Simulation summary

Calculations on Hg on Si's site in α-quartz SiO2 (P3221) (in its lowest form at each charge) with HSE06 (remark: not checked against measurements) yield a ΔE^f (q = -2, EF = Ev, hydrostatic, ΔV/V0 = -1.5%) of 77 meV, a ΔE^f (q = -2, EF = Ev, hydrostatic, ΔV/V0 = +1.5%) of -81 meV, an E_form(ε_biax = -2%) − E_form(ε_biax = 0), (001) plane, q = -2, EF = EV of 206 meV, a change in defect formation energy at -1% strain under uniaxial stress along [100] for charge state -2, most favorable orientation, Fermi level at the VBM of 8 meV and a change in defect formation energy at +1% strain under uniaxial stress along [100] for charge state -2, most favorable orientation, Fermi level at the VBM of -111 meV.
Calculations on a H interstitial (H_i) in monoclinic InGaZnO4 (P2/m) (ordered cation arrangement, most stable geometry at each charge q) with HSE06 (remark: not checked against measurements) yield a ΔE^f (q = +1, EF = Ev, hydrostatic, ΔV/V0 = -1.5%) of 98 meV, a ΔE^f (q = +1, EF = Ev, hydrostatic, ΔV/V0 = +1.5%) of -94 meV, an E_form(ε_biax = -2%) − E_form(ε_biax = 0), (001) plane, q = +1, EF = EV of -102 meV, an E_form(ε_biax = +2%) − E_form(ε_biax = 0), (001) plane, q = +1, EF = EV of 133 meV, a ΔE^f (q = +1, EF = Ev, σ ∥ [100], ε = -1%) of -2 meV and a ΔE^f (q = +1, EF = Ev, σ ∥ [100], ε = +1%) of 0 meV.
Calculations on the In–F complex (In_Si–F_i) in Si-I (most stable geometry for each charge state) with HSE06 yield a change in defect formation energy at -1.5% volumetric strain under hydrostatic deformation, charge state 0 of 218 meV, a change in defect formation energy at +1.5% volumetric strain under hydrostatic deformation, charge state 0 of -215 meV, a strain-induced change in formation energy of the defect in charge state 0, most favourable orientation, (001) biaxial strain of -2% of 334 meV and a ΔE_form (-1% strain, uniaxial stress ∥ [110], q = 0, most stable orientation) of 51 meV.
Calculations on a Ge-for-Ru substitution (GeRu) in B2 RuAl with PBEsol (remark: not checked against measurements) yield a change in defect formation energy at -1.5% volumetric strain under hydrostatic deformation of 68 meV, a change in defect formation energy at +1.5% volumetric strain under hydrostatic deformation of -71 meV, a formation energy relative to the unstrained crystal at -2% biaxial strain in the (001) plane of 61 meV, a formation energy relative to the unstrained crystal at +2% biaxial strain in the (001) plane of -130 meV, a change in defect formation energy at -1% strain under uniaxial stress along [100] of 13 meV and a change in defect formation energy at +1% strain under uniaxial stress along [100] of -20 meV.